Computed values

+4%-strained Pt(1 ML)/Os(0001) surface with adsorbed oxygen
functional: the mean of r2SCAN and BEEF-vdW
oxygen adsorption energy (θ = 1/4 ML): -0.802 eV
O adsorption energy (θ = 1/4 → 1/2 ML): -0.512 eV
oxygen adsorption energy for the coverage step from 1/2 to 1 ML: 0.544 eV
adsorbate-induced work function change at 1/4 ML: 0.52 eV
ν_⊥(O) at 1/4 ML: 414 cm^-1
energy of surface–subsurface layer interchange in the presence of chemisorbed O: 0.16 eV/atom

(10-14) grain boundary in Ru, second form, with C in hole 2 and C in hole 3 and its roomy atom taken out
functional: PET-MAD (a learned potential)
average segregation energy per defect: -1.01 eV
E_GB: 1.15 J/m2
grain-boundary free volume: 1.01 Å

Ge hopping along Si²⁺-S(for O)-Si⁴⁺ at a Si(001)/SiO2 interface, model A (across 19: Si-O-Si 144°)
functional: r2SCAN (CP2K, on a learned potential's structure, mesh: 2)
formation energy with respect to the atom in crystalline silicon: 3.86 eV
reaction energy ΔE for the diffusion step: -0.171 eV

B hopping along O-Si⁴⁺-O in amorphous SiO2 with an oxygen vacancy (around 4: Si-O-Si 115° and 117°)
functional: PET-MAD (a learned potential)
reaction energy ΔE for the diffusion step: 0.984 eV
migration barrier E_m: 2.63 eV

Ga hopping along Si⁰-Si³⁺-O at a Si(110)/SiO2 interface, model E (entry 2: Si-Si 2.30 Å, Si-O-Si 121°) with charge +1
functional: HSE06
E_f (relative to the atom in c-Si and the same-charge host): -0.905 eV
reaction energy ΔE for the diffusion step: -0.281 eV
migration barrier E_m: 0.219 eV

H2(H3C)Si-OSi(OH)3
functional: CCSD(T) at the basis limit
D(Si–O): 5.949 eV
E_rxn with atomic fluorine: -0.763 eV

Σ = 5 (310) boundary in molybdenum containing oxygen in interstitial void 1
functional: LDA (CP2K, unrelaxed, basis: double-ζ polarised)
specific resistance γ_R: 0.9472 fΩ m²

+6%-strained Al(1 ML)/Pt(111) surface with adsorbed oxygen
functional: PET-MAD (a learned potential)
oxygen adsorption energy (θ = 1/4 ML): -5.50 eV
O adsorption energy (θ = 1/4 → 1/2 ML): -5.96 eV
oxygen adsorption energy for the coverage step from 1/2 to 1 ML: -6.68 eV
ν_⊥(O) at 1/4 ML: 468 cm^-1